[DFT-LDA] Bi3Te2S (P-3m1, no. 164), Ti incorporated on the Bi sublattice (next to 3 Bi), on 1 of 18 sublattice sites (remark: doubtful: it includes the strain energy of another functional's geometry): substitutional energy = 1.2 eV